Calculated properties

Mg4Pd5Au4 (I4/m) by r²SCAN -> density of electronic states at εF 0.33 per eV per atom
CrPt6Sb (P4/mmm) by r²SCAN -> computed E_gap 0.00 eV
C13H17FO2 (C2) by r2SCAN+rVV10 -> electron DOS mass mde 5.4 m_0, effective density of states for electrons at T = 300 K 3.2e+20 cm^-3, E_CB2 − E_CB1 0.09 eV, mdh* 16 m_0, effective density of states for holes at T = 300 K 1.6e+21 cm^-3, E(VB) − E(VB−1) 0.00 eV
PuPd (Pnma) by r²SCAN -> average interband contribution to Im(ε) in the 800–2500 nm range 35
Ti4Ru3Al (Pmmm) by r²SCAN -> partial DOS of Ti 3d states at EF per eV and Ti atom 0.64, partial DOS of Ru 4d states at EF per eV and Ru atom 0.13, partial DOS of Al 3p states at EF per eV and Al atom 0.049
HoRhSn (P-62m) by r²SCAN -> ε2 at 3 eV excluding the intraband (Drude) term 16, ε2 at 5 eV excluding the intraband (Drude) term 9.4
YCuAu4Ga2 (R-3m) by r²SCAN -> optical reflectivity R at 450 nm 55 %, optical reflectivity R at 550 nm 61 %, optical reflectivity R at 633 nm 76 %, optical reflectivity R at 650 nm 78 %
Na2MnSiO4(CO3) (P21/m) by HSE -> computed smallest direct gap 3.41 eV